[DFT (PBEsol)] monoclinic InGaAl4P2As4 [C2/m]: average distance from Ga to its 6 nearest neighbors = 2.653 Å, average distance from In to its 6 nearest neighbors = 2.765 Å
[hybrid DFT (HSE06)] monoclinic Sc2In2Al2GaN7 [Cm]: average distance from Ga to its 6 nearest neighbors = 2.188 Å, average distance from Al to its 6 nearest neighbors = 2.137 Å
[DFT (r2SCAN)] H6InGaN2F6 [Cm]: average distance from Ga to its 6 nearest neighbors = 1.927 Å, average distance from In to its 6 nearest neighbors = 2.107 Å
[DFT (r2SCAN)] Sr4Ni8GaSiGe2 [Pm]: average distance from Ga to its 6 nearest neighbors = 2.402 Å, average distance from Si to its 6 nearest neighbors = 2.328 Å
[hybrid DFT (HSE06)] monoclinic Sc2In2AlGa2N7 [Cm]: average distance from Ga to its 6 nearest neighbors = 2.192 Å, average distance from Al to its 6 nearest neighbors = 2.130 Å
[hybrid DFT (HSE06)] monoclinic InGaLu2O6 [C2/m]: average distance from Ga to its 6 nearest neighbors = 2.046 Å, average distance from In to its 6 nearest neighbors = 2.164 Å
[DFT (PBEsol)] triclinic Al3GaBi4S8 [P-1]: average distance from Ga to its 6 nearest neighbors = 2.437 Å